{"compound": "Mg4ZnCdO6", "space_group": "C2/m", "method": "HSE06", "average volume per atom [Å³ per atom]": 10}